DFT results

Y$_3$LuCu$_4$C$_4$ (I$\bar{4}$2m)
functional: r2SCAN+SOC
alloy formation enthalpy from the P42/mmc parent compounds YCuC and LuCuC: 1.426 meV atom⁻¹